DFT results

bare Cu(111) slab, surface Cu atom (bonded to 9 Cu, and to Zn of the adsorbate; 0.1 Å above the adsorbate-free surface's top heavy atom; one of 2 alike) beside intact adsorbed ZnEt2, coverage = 0.67/nm2 by RPBE ΔSCF on r2SCAN+rVV10 geometries (remark: its lab check passed, but had no case like this; at best metastable, as a reacted form is lower) => BE(Cu 2p3/2) relative to the Fermi edge with single-line experimental calibration 932.69 eV, Cu 2p3/2 binding energy shift relative to the substrate peak -0.12 eV
bare Cu2O(111) surface, surface Cu atom (bonded to 2 H and O, and to C of the adsorbate; 0.6 Å below the adsorbate-free surface's top heavy atom) beside reacted AlMe2(OiPr) (split into C4H10AlO (on Cu and O) and CH3 (on O)), coverage = 0.81/nm2 by r2SCAN ΔSCF on r2SCAN+rVV10 geometries (remark: its lab check passed, but had no case like this; another termination may be more stable; the surface is metastable, as it has a lower form; includes a rearrangement of the slab; its calibration, in a metal, may not carry over; other products may be lower; less sure for a transition metal in a compound) => Cu 2p3/2 BE (vs. E_vac of the adsorbate-free surface, one-point calibration to experiment) 938.02 eV